First-principles data

vdW-DF3-opt2 gives Nb3In in Pm-3n an average DOS within approximately ±0.4 eV of the Fermi level of 1.338 states/eV per atom.
r2SCAN gives W substituting for Ta in TaMo3 in P4/nmm (1 in 8) an average DOS within approximately ±0.4 eV of the Fermi level of 0.461 states/eV per atom.
r2SCAN-L gives a neutral H_i center in Sr3Al2SnO9 in P-3m1 (cell size N_atoms = 45) an average DOS within approximately ±0.4 eV of the Fermi level of 0.521 states/eV per atom.
PBEsol gives a neutral V_Ca center in SrCaAg in I4mm (cell size N_atoms = 27) an average DOS within approximately ±0.4 eV of the Fermi level of 0.863 states/eV per atom.
PBEsol gives C14 Be2W in P63/mmc an average DOS within approximately ±0.4 eV of the Fermi level of 0.247 states/eV per atom.
OFR2 predicts that a Re_Si center in 1T-silicon ditelluride (1 out of 9) has an average DOS within approximately ±0.4 eV of the Fermi level of 0.547 states/eV per atom.
HISS predicts that a neutral La_Ba center (8-fold site) in Ba3LaAu4 in P4/mmm (cell size N_atoms = 32) has an average DOS within approximately ±0.4 eV of the Fermi level of 0.644 states/eV per atom.
HISS gives a neutral Rh interstitial in RhIn5 in I4/mcm (24-atom cell) an average DOS within approximately ±0.4 eV of the Fermi level of 0.288 states/eV per atom.
PBEsol predicts that RuCuAl4 in P4/mmm (at a (001) biaxial strain of +0.75%) has an average DOS within approximately ±0.4 eV of the Fermi level of 0.483 states/eV per atom.
EV93 predicts that YAgAl4Ge2 in R-3m has an average DOS within approximately ±0.4 eV of the Fermi level of 0.235 states/eV per atom.
PBEsol gives CV2 in P-3m1 an average DOS within approximately ±0.4 eV of the Fermi level of 0.641 states/eV per atom.
PBEsol gives a Pt_Al center (site 2 of 2) in D022 titanium trialuminide (1 out of 27) an average DOS within approximately ±0.4 eV of the Fermi level of 0.535 states/eV per atom.
PBEsol predicts that an Y_Sr center in SrTi4O8 in R-3m (1 out of 4) has an average DOS within approximately ±0.4 eV of the Fermi level of 0.526 states/eV per atom.
r2SCAN+rVV10 gives Mn substituting for Sn (site 2 of 6) in Sn3Ge4 in P1 (1 in 12) an average DOS within approximately ±0.4 eV of the Fermi level of 0.149 states/eV per atom, a spin polarization P close to the Fermi level of 23.68 %, a net spin magnetization integrated over the cell of 3.535 μ_B and a largest atomic spin magnetic moment of 3.913 μ_B.
BEEF-vdW gives a neutral Ru_Rh center in TaRu2Rh in P4/mmm (cell size N_atoms = 32) an average DOS within approximately ±0.4 eV of the Fermi level of 0.988 states/eV per atom.
HSE06 gives MoPt4 in I4/mmm an average DOS within approximately ±0.4 eV of the Fermi level of 0.697 states/eV per atom.
r2SCAN gives HfZr2Pd4As4 in P1 an average DOS within approximately ±0.4 eV of the Fermi level of 0.204 states/eV per atom.
HSE06 predicts that V4W5 in I4/mmm has an average DOS within approximately ±0.4 eV of the Fermi level of 0.636 states/eV per atom.
r2SCAN+SOC gives a neutral V_Sr center in SrLa2Ag in P4mm (cell size N_atoms = 32) an average DOS within approximately ±0.4 eV of the Fermi level of 1.145 states/eV per atom.
vdW-DF3-opt1 predicts that a neutral C vacancy (next to 6 Zr) in Hf3Zr3C2N4 in P3m1 (36-atom cell) has an average DOS within approximately ±0.4 eV of the Fermi level of 0.275 states/eV per atom.
r2SCAN gives PdRh2Se4 in I41/amd an average DOS within approximately ±0.4 eV of the Fermi level of 0.511 states/eV per atom.
r2SCAN gives Re substituting for W (site 3 of 3) in Ta6W5Al in C2/m (1 in 10) an average DOS within approximately ±0.4 eV of the Fermi level of 0.596 states/eV per atom.
PBEsol gives Ta5Cu in P-1 an average DOS within approximately ±0.4 eV of the Fermi level of 0.845 states/eV per atom.
HSEsol gives a Si_C center (site 1 of 4) in Ta5Ti2C7 in R-3m (x_Si = 14.3%) an average DOS within approximately ±0.4 eV of the Fermi level of 0.279 states/eV per atom.
LDA predicts that WPt2Ge3 in Pmc21 has an average DOS within approximately ±0.4 eV of the Fermi level of 0.250 states/eV per atom.
r2SCAN gives Zn substituting for In in LaNiIn in P31m (1 in 9) an average DOS within approximately ±0.4 eV of the Fermi level of 0.687 states/eV per atom.
HSE06 gives Co4Ni5Cu in Cm an average DOS within approximately ±0.4 eV of the Fermi level of 0.294 states/eV per atom, a spin polarization P close to the Fermi level of -25.90 % and a largest atomic spin magnetic moment of 2.077 μ_B.
PBEsol predicts that Li2Mn2TiSe6 in P-31m has an average DOS within approximately ±0.4 eV of the Fermi level of 0.511 states/eV per atom, a spin polarization P close to the Fermi level of -38.18 % and a largest atomic spin magnetic moment of 2.315 μ_B.
r2SCAN predicts that FeRu3Ga2 in Amm2 has an average DOS within approximately ±0.4 eV of the Fermi level of 0.602 states/eV per atom, a spin polarization P close to the Fermi level of 8.84 %, a largest atomic spin magnetic moment of 3.027 μ_B and an enthalpy of mixing ΔH_mix from the Cmcm end members Fe2Ga and Ru2Ga of -47.71 meV atom⁻¹.
HSE12s predicts that NbVMo6 in Amm2 has an average DOS within approximately ±0.4 eV of the Fermi level of 0.409 states/eV per atom.
r2SCAN predicts that a neutral V_Cu center in Cu6BiO8 in Fm-3m (cell size N_atoms = 30) has an average DOS within approximately ±0.4 eV of the Fermi level of 0.520 states/eV per atom.
HSE03 gives ZrRhAl5 in P4/mmm an average DOS within approximately ±0.4 eV of the Fermi level of 0.263 states/eV per atom.